VZn4Zr (F-43m, no. 216) by r2SCAN -> interband ε2 (0.5 eV) 31, interband ε2 (0.75 eV) 34, interband ε2 (1 eV) 24, interband ε2 (1.25 eV) 26, interband ε2 (1.5 eV) 31, interband ε2 (2 eV) 30
Cu3Zn4 (P63/m, no. 176) by r2SCAN -> interband ε2 (3 eV) 16, interband ε2 (5 eV) 4.8
Al3C3U (P63/mmc, no. 194) by r2SCAN -> interband ε2 (0.5 eV) 3.0, interband ε2 (0.75 eV) 8.5, interband ε2 (1 eV) 8.2, interband ε2 (1.25 eV) 5.3, interband ε2 (1.5 eV) 6.4, interband ε2 (2 eV) 8.1
Ge2Pt6Si (P-62m, no. 189) by r2SCAN -> interband ε2 (3 eV) 13, interband ε2 (5 eV) 8.7
AuMg2SrZn (I4mm, no. 107) by r2SCAN -> interband ε2 (3 eV) 4.1, interband ε2 (5 eV) 3.2
Sc2Ta (C2/m, no. 12) by r2SCAN -> interband ε2 (3 eV) 15, interband ε2 (5 eV) 7.3
Ba2MgAu4Sb3 (P-4m2) by r²SCAN+rVV10 -> interband ε2 (3 eV) 12, interband ε2 (5 eV) 6.4
CaLaRhAu (Amm2) by r2SCAN -> interband ε2 (3 eV) 11, interband ε2 (5 eV) 5.7